With r²SCAN, we obtain for Mg2PSb3Si2 [No. 5] a lattice thermal conductivity along the most conductive direction at room temperature (BTE, r2SCAN) of 10.98 W/(m·K).

Calculations on Cr5Mo [No. 65] with r²SCAN yield a width of the spectral range with hyperbolic behavior of 0.00 eV, a chroma √(a*² + b*²) of 0.0, a L* value of 80.3, a color coordinate a* of 0.00, a b* (yellowness/blueness) of 0.0 and a lowest plasma energy ħω_p over all polarisations of 2.92 eV.

With r2SCAN+rVV10, we obtain for hafnium oxysulfide [No. 198] a ρ_calc of 8.28 g cm⁻³, an energy relative to competing phases of -19 meV per atom and a cohesive energy of 7.06 eV/atom.

With strained cells' levels (r2SCAN, without spin-orbit coupling), we obtain for MgSe3Zn2 [No. 44] a CBM deformation potential E_def of 5.2 eV.

Calculations on the (11-20) face of HgInLu [No. 186] with r²SCAN yield a WF of 4.4 eV.

With r²SCAN, we obtain for Mo5Nb7 [No. 65] a heat of formation of -0.1 eV/atom.

With r2SCAN+rVV10, we obtain for Al2C4As2N2H16S7 [No. 15] a V/N of 13 A^3/atom.

Calculations on B2 TiAl [Pm-3m] with Meep, on r2SCAN yield a polarization extinction ratio (PER) of the wire grid at 248 nm of 18.6 dB and a wire-grid transmittance T at λ = 248 nm of 46 %.